First-principles data

Calculations on a-Si₃N₂H₅ (density 1.970 g/cm³) with r²SCAN+rVV10 (remark: a learned potential made the glass) yield a mean Born effective charge of hydrogen of -0.44 e, a mean Born effective charge of nitrogen of -2.41 e and a mean Born effective charge of silicon of 2.33 e.
Calculations on a-Al₀.₅₇Si₀.₄₃O₁.₇₁ with r²SCAN+rVV10 (remark: a learned potential made the glass; this method failed its lab check; its conductivities tend to be low) yield an Allen-Feldman thermal conductivity at 100 K of 0.479 W m-1 K-1, an Allen-Feldman thermal conductivity at 150 K of 0.707 W m-1 K-1, an Allen-Feldman thermal conductivity at 200 K of 0.874 W m-1 K-1, an Allen-Feldman thermal conductivity at 250 K of 0.996 W m-1 K-1, an Allen-Feldman thermal conductivity at 400 K of 1.21 W m-1 K-1 and an Allen-Feldman thermal conductivity at 500 K of 1.28 W m-1 K-1.
Calculations on amorphous Zn48In35Ga17 oxide with r²SCAN+rVV10 (remark: a learned potential made the glass) yield a mass density (ρ) of 6.010 g/cm3, an E of 95.356 GPa, an average number of nearest neighbors per cation of 4.673, a mean bond length of 2.035 Å and an energy of formation from the elements of -1.708 eV atom⁻¹.
Calculations on amorphous silicon-nitrogen-hydrogen (32 at.% Si, 38 at.% N and 30 at.% H, density 2.261 g/cm³) with r²SCAN+rVV10 (remark: a learned potential made the glass) yield a harmonic heat capacity at 100 K of 0.221 kJ/(kg K), a harmonic heat capacity at 150 K of 0.389 kJ/(kg K), a harmonic heat capacity at 200 K of 0.549 kJ/(kg K), a harmonic heat capacity at 250 K of 0.696 kJ/(kg K), a harmonic heat capacity at 300 K of 0.825 kJ/(kg K) and a harmonic heat capacity at 400 K of 1.03 kJ/(kg K).
Calculations on amorphous silicon-boron-nitrogen-hydrogen (10 at.% Si, 52 at.% B, 15 at.% N and 23 at.% H, density 2.345 g/cm³) with r²SCAN+rVV10 (remark: a learned potential made the glass) yield a mean Born effective charge of boron of 0.30 e, a mean Born effective charge of hydrogen of -0.25 e, a mean Born effective charge of nitrogen of -2.60 e and a mean Born effective charge of silicon of 2.92 e.
Calculations on a-Bi₀.₁₃Al₀.₀₈Te₀.₇₉O₁.₉ with r²SCAN+rVV10 (remark: a learned potential made the glass) yield a mass density (ρ) of 5.82 g/cm3.
Calculations on a-Sn₀.₇₉W₀.₁₃Ga₀.₀₈O₂.₀₉ with r²SCAN+rVV10 (remark: a learned potential made the glass) yield a harmonic heat capacity at 500 K of 0.435 kJ/(kg K) and a harmonic heat capacity at 600 K of 0.451 kJ/(kg K).
With r²SCAN+rVV10, we obtain for amorphous silicon barium oxynitride (Ba/(Si+Ba) = 0.07, N/(N+O) = 0.77) (remark: a learned potential made the glass; this method failed its lab check; its conductivities tend to be low) an Allen-Feldman thermal conductivity at 100 K of 0.407 W m-1 K-1, an Allen-Feldman thermal conductivity at 150 K of 0.660 W m-1 K-1, an Allen-Feldman thermal conductivity at 200 K of 0.857 W m-1 K-1, an Allen-Feldman thermal conductivity at 250 K of 1.01 W m-1 K-1, an Allen-Feldman thermal conductivity at 400 K of 1.27 W m-1 K-1 and an Allen-Feldman thermal conductivity at 500 K of 1.37 W m-1 K-1.